r²SCAN+rVV10 run on AlYAs2 (Pmn21) finished: crystal density = 4.57 g/cm³, atomisation energy per atom = 4.66 eV/atom, density of states at the Fermi energy = 0.053 per eV per atom
r²SCAN+U run on V2MnO4F2 (P42/mnm) finished: crystal density = 4.49 g/cm³, energy above the lowest-energy combination of other phases = 74 meV atom⁻¹
r2SCAN run on Li5NbO4 (Pnma) finished: crystal density = 3.54 g/cm³, energy above the lowest-energy combination of other phases = 91 meV atom⁻¹, atomisation energy per atom = 4.71 eV/atom
r2SCAN run on SnNi2Y (Fm-3m) finished: crystal density = 8.06 g/cm³, energy above the lowest-energy combination of other phases = 92 meV atom⁻¹, density of states at the Fermi energy = 0.70 per eV per atom
r2SCAN run on Al2Au2Zr (I4/mmm) finished: crystal density = 9.79 g/cm³, energy above the lowest-energy combination of other phases = 88 meV atom⁻¹, atomisation energy per atom = 4.45 eV/atom, density of states at the Fermi energy = 0.46 per eV per atom
r2SCAN run on CuLa2SiN4 (P-1), without spin polarization finished: crystal density = 5.92 g/cm³, atomisation energy per atom = 5.59 eV/atom
r²SCAN+rVV10 run on Y4As2Se3 (Cc) finished: crystal density = 5.10 g/cm³, energy above the lowest-energy combination of other phases = 31 meV atom⁻¹, atomisation energy per atom = 5.51 eV/atom
r²SCAN+U+rVV10 run on V3BiO6 (Cc) finished: crystal density = 6.75 g/cm³, energy above the lowest-energy combination of other phases = 68 meV atom⁻¹
PBEsol run on ordered Co2Ge0.5Si0.5 (Pna21) finished: crystal density = 8.64 g/cm³, energy above the lowest-energy combination of other phases = 47 meV atom⁻¹, density of states at the Fermi energy = 0.82 per eV per atom
r²SCAN+rVV10 run on ScSbF6 (P21) finished: crystal density = 3.92 g/cm³, energy above the lowest-energy combination of other phases = 36 meV atom⁻¹, atomisation energy per atom = 4.90 eV/atom
r2SCAN run on Ta2TcC2 (P4/nmm) finished: crystal density = 13.54 g/cm³, energy above the lowest-energy combination of other phases = -40 meV atom⁻¹, atomisation energy per atom = 8.07 eV/atom, density of states at the Fermi energy = 0.35 per eV per atom
r2SCAN run on RuCaSiSe5 (Pc) finished: crystal density = 4.76 g/cm³, energy above the lowest-energy combination of other phases = 55 meV atom⁻¹, atomisation energy per atom = 4.13 eV/atom
r2SCAN run on Ta2PtSn3 (P-3m1) finished: crystal density = 10.30 g/cm³, energy above the lowest-energy combination of other phases = 89 meV atom⁻¹, atomisation energy per atom = 5.43 eV/atom, density of states at the Fermi energy = 0.35 per eV per atom
r2SCAN run on TaVGe2 (Pnnm) finished: crystal density = 10.19 g/cm³, energy above the lowest-energy combination of other phases = 104 meV atom⁻¹, atomisation energy per atom = 5.35 eV/atom, density of states at the Fermi energy = 0.53 per eV per atom
r2SCAN run on MoZr2GaN5 (P1) finished: crystal density = 6.26 g/cm³, energy above the lowest-energy combination of other phases = 33 meV atom⁻¹, density of states at the Fermi energy = 0.06 per eV per atom
r²SCAN+rVV10 run on NiAg4Te4 (P-1) finished: crystal density = 8.06 g/cm³, energy above the lowest-energy combination of other phases = 39 meV atom⁻¹, atomisation energy per atom = 3.16 eV/atom, density of states at the Fermi energy = 0.23 per eV per atom
r2SCAN run on Ca4O3 (Pmmn) finished: crystal density = 2.86 g/cm³, energy above the lowest-energy combination of other phases = 44 meV atom⁻¹, atomisation energy per atom = 5.12 eV/atom, density of states at the Fermi energy = 0.13 per eV per atom
r²SCAN+rVV10 run on AlZnPO (C2/c) finished: crystal density = 3.54 g/cm³, energy above the lowest-energy combination of other phases = 76 meV atom⁻¹, atomisation energy per atom = 4.51 eV/atom
r2SCAN run on Co4Sn (I4/m) finished: crystal density = 9.22 g/cm³, energy above the lowest-energy combination of other phases = 163 meV atom⁻¹, atomisation energy per atom = 4.27 eV/atom, density of states at the Fermi energy = 0.57 per eV per atom
r2SCAN run on Cu15O20As2 (P-1) finished: crystal density = 5.96 g/cm³, energy above the lowest-energy combination of other phases = 32 meV atom⁻¹
r²SCAN+U run on Mn3O4 (Pbcm) finished: crystal density = 5.32 g/cm³, energy above the lowest-energy combination of other phases = 42 meV atom⁻¹; vs experimental value: Mn3O4 (tetragonal, I41/amd): density = 4.84 g/cm³ (298 K)
r²SCAN+rVV10 run on BaSeS2 (P-421m) finished: crystal density = 4.58 g/cm³, energy above the lowest-energy combination of other phases = -9 meV atom⁻¹, atomisation energy per atom = 4.08 eV/atom
r²SCAN+rVV10 run on AuCaSb (P63/mmc) finished: crystal density = 7.90 g/cm³, energy above the lowest-energy combination of other phases = 10 meV atom⁻¹, atomisation energy per atom = 3.84 eV/atom, density of states at the Fermi energy = 0.04 per eV per atom
r²SCAN+rVV10 run on AuSbO (P-1) finished: crystal density = 9.93 g/cm³, energy above the lowest-energy combination of other phases = 68 meV atom⁻¹, atomisation energy per atom = 3.90 eV/atom, density of states at the Fermi energy = 0.16 per eV per atom